First-principles data

rev-vdW-DF2 gives the reaction CoCp2(g) + 10 HCOOH(g) → Co(s) + 20 CO(g) + 15 H2(g) (remark: this method missed its lab check, putting depositions too far uphill) an electronic energy change of the reaction, ΔE of 22.99 eV, a Gibbs free energy of reaction at 200 °C and 1 bar partial pressure of each gas of 3.14 eV, a Gibbs free energy of reaction at 300 °C and 1 bar partial pressure of each gas of -0.18 eV and a Gibbs free energy of reaction at 400 °C and 1 bar partial pressure of each gas of -3.51 eV.
optB88-vdW//rev-vdW-DF2 gives the reaction 1/2 AlH3(N(CH3)3)(g) + 1/2 [Cu(Me-amd)]2(g) → Cu(s) + 1/2 AlH2(Me-amd)(g) + 1/2 HMe-amd(g) + 1/2 N(CH3)3(g) (HMe-amd: N,N'-dimethylacetamidine, Me-amd: N,N'-dimethylacetamidinate) (remark: this method missed its lab check, putting depositions too far uphill) an electronic energy change of the reaction, ΔE of -0.84 eV, a Gibbs free energy of reaction at 200 °C and 1 bar partial pressure of each gas of -1.30 eV, a Gibbs free energy of reaction at 300 °C and 1 bar partial pressure of each gas of -1.40 eV and a Gibbs free energy of reaction at 400 °C and 1 bar partial pressure of each gas of -1.49 eV.
r2SCAN+rVV10//rev-vdW-DF2 predicts that the reaction Co(iPr-dad)2(g) + 2 SiCl4(g) + 2 H2(g) → CoSi2(s) + 6 C2H4(g) + 4 HCN(g) + 8 HCl(g) (iPr-dad: 1,4-diisopropyl-1,4-diazabutadiene) (remark: this method missed its lab check, putting depositions too far uphill) has an electronic energy change of the reaction, ΔE of 17.20 eV, a Gibbs free energy of reaction at 200 °C and 1 bar partial pressure of each gas of 6.04 eV, a Gibbs free energy of reaction at 300 °C and 1 bar partial pressure of each gas of 3.97 eV and a Gibbs free energy of reaction at 400 °C and 1 bar partial pressure of each gas of 1.92 eV.
RPBE//rev-vdW-DF2 gives the reaction 2 CoSi2(s) + CoH(PF3)4(g) → 2 CoP2(s) + CoSi(s) + 3 SiF4(g) + 1/2 H2(g) (remark: this method missed its lab check, putting depositions too far uphill) an electronic energy change of the reaction, ΔE of -9.32 eV, a Gibbs free energy of reaction at 200 °C and 1 bar partial pressure of each gas of -10.87 eV, a Gibbs free energy of reaction at 300 °C and 1 bar partial pressure of each gas of -11.16 eV and a Gibbs free energy of reaction at 400 °C and 1 bar partial pressure of each gas of -11.44 eV.
r2SCAN+rVV10//rev-vdW-DF2 predicts that the reaction Mo((CH3)3CN)2(N(CH3)2)2(g) + 2 SiCl4(g) + 2 H2(g) → MoSi2(s) + 2 CH3C(CH2)CH3(g) + 2 CH3NCH2(g) + N2(g) + 8 HCl(g) (remark: this method missed its lab check, putting depositions too far uphill) has an electronic energy change of the reaction, ΔE of 9.18 eV, a Gibbs free energy of reaction at 200 °C and 1 bar partial pressure of each gas of 2.64 eV, a Gibbs free energy of reaction at 300 °C and 1 bar partial pressure of each gas of 1.44 eV and a Gibbs free energy of reaction at 400 °C and 1 bar partial pressure of each gas of 0.23 eV.
r2SCAN+rVV10//rev-vdW-DF2 gives the reaction Ir(CH2CHCH2)(CO)3(g) + 1/4 O2(g) → Ir(s) + CH2CCH2(g) + 3 CO(g) + 1/2 H2O(g) (remark: this method missed its lab check, putting depositions too far uphill) an electronic energy change of the reaction, ΔE of 2.28 eV, a Gibbs free energy of reaction at 200 °C and 1 bar partial pressure of each gas of -0.20 eV, a Gibbs free energy of reaction at 300 °C and 1 bar partial pressure of each gas of -0.67 eV and a Gibbs free energy of reaction at 400 °C and 1 bar partial pressure of each gas of -1.13 eV.
rev-vdW-DF2 gives the reaction Ni(tmeda)Cl2(g) + 2/7 O2(g) → Ni(s) + 6/7 tmeda(g) + 2/7 HCN(g) + 4/7 CO(g) + 2 HCl(g) (tmeda: tetramethylethylenediamine) (remark: this method missed its lab check, putting depositions too far uphill) an electronic energy change of the reaction, ΔE of 0.93 eV, a Gibbs free energy of reaction at 200 °C and 1 bar partial pressure of each gas of -1.28 eV, a Gibbs free energy of reaction at 300 °C and 1 bar partial pressure of each gas of -1.67 eV and a Gibbs free energy of reaction at 400 °C and 1 bar partial pressure of each gas of -2.05 eV.
r2SCAN+rVV10//rev-vdW-DF2 predicts that the reaction MoOCl4(g) + 4/7 (CH3)2NNH2(g) → Mo(s) + 4/7 HCN(g) + 4/7 CO(g) + 2/7 N2(g) + 3/14 O2(g) + 4 HCl(g) (remark: this method missed its lab check, putting depositions too far uphill) has an electronic energy change of the reaction, ΔE of 3.98 eV, a Gibbs free energy of reaction at 200 °C and 1 bar partial pressure of each gas of 0.75 eV, a Gibbs free energy of reaction at 300 °C and 1 bar partial pressure of each gas of 0.18 eV and a Gibbs free energy of reaction at 400 °C and 1 bar partial pressure of each gas of -0.40 eV.